Calculated properties

1. Au₄Ag₂Li₃ [C2/m]: GGA-PBEsol computed E_gap 0.00 eV
2. NbMoC₂ [P6̄2m]: r²SCAN computed E_gap 0.00 eV
3. AuSn [Pnma], (100) slab, 8.7 Å film: r2SCAN+rVV10 γ_surf 0.88 J/m²
4. enargite-type Cu₃PS₄, Sb dopant on a S site (site 2 of 3), 3.12% Sb: r²SCAN a 7.223 Å, unit-cell parameter b 6.326 Å, unit-cell parameter c 6.080 Å, average bond length at the dopant site (4 nearest neighbors) 2.479 Å, per-atom volume change ΔV/V0 1.295 %
5. CaI₂ [R3̄m]: HSE06+D3 volume per atom 42.5 Å³ per atom
6. Pt₃SSe₂Te₃ [Cm], neutral missing Se atom (site 2 of 2), 27-atom cell: v2-sregTM mean density of states in a window of roughly ±0.4 eV centred on EF 0.339 states/eV per atom
7. ZrPdSi [P6̄2m], (101̄0) slab, 5.7 Å film: PET-OMat-S (machine-learned potential) γ_surf 2.06 J/m²
8. CaInF₆ [Fm3̄m], (001) slab, 4.3 Å film: HSE (remark: doubtful: it includes the strain energy of another functional's geometry) γ_surf 0.27 J/m²
9. CoNiCu₃Al₅ [P4mm], Cd dopant on an Al site (site 5 of 5), 1 in 20: r²SCAN ΔE_sub 1.22 eV
10. Sr₃HfFe₂O₉ [P3̄m1]: r²SCAN a 5.545 Å, unit-cell parameter c 6.808 Å, ρ 6.385 g cm⁻³, average nearest-neighbor distance 2.087 Å, average distance between Fe and its 6 nearest neighbours 1.926 Å
11. Nb₄W₃ [R3̄m]: GGA-PBEsol B0 241 GPa
12. V₆CrGa [Pm3̄]: AM05 mean density of states in a window of roughly ±0.4 eV centred on EF 1.085 states/eV per atom